Compound, Symmetry, Theory, Remark, net magnetization [Bohr magnetons per atom]
AlSi5B23, "P1, No. 1", r²SCAN+rVV10, -, 0.00
Fe3Ru4Al8, "R-3m, No. 166", r2SCAN, -, 0.08
MnP-type VS, -, PBEsol, -, 0.00
half-Heusler ZrPtPb, -, r2SCAN, -, 0.00
Na11BiSn4O16, "P2, No. 3", r²SCAN+rVV10, -, 0.00
Fe4Co3Ni, "Im-3m, No. 229", PBEsol, -, 2.08
LaCu2Au4, "P42/ncm, No. 138", r2SCAN, -, 0.00
Dy2MoO5, "C2/m, No. 12", r2SCAN, 4f moments left out, 0.00
BaNi2Fe2N4, "P21/m, No. 11", r2SCAN, the magnetic order is undecided, 0.07
NbFeB2, Pnma, PBEsol, -, 0.00
BaMoS3, P-1, r2SCAN, -, 0.00
Pd3AgSe, Pa-3, r2SCAN, -, 0.00